Simulation summary

r2SCAN meta-GGA gives a Ga atom (bonded to 4 O; 3.50 Å from the defect) at an O vacancy (charge +2; the missing O was bonded to 2 In, 1 Ga and 1 Zn; nearest metals In at 2.4 Å, In at 2.5 Å, Zn at 2.5 Å, Ga at 2.9 Å and Ga at 3.4 Å) in InGaZnO4 (amorphous, quench rate = 3 K/ps) (remark: not checked against measurements; a learned potential made the glass; without the cell's charged background, about 0.2 eV higher per unit of positive charge; with the core hole its sign may differ) an initial-state Ga 1s core-level binding energy shift relative to the Ga average in the defect-free film of 0.10 eV and an initial-state Ga 1s core-level shift (CLS) from the same atom's binding energy in the pristine structure of 0.07 eV.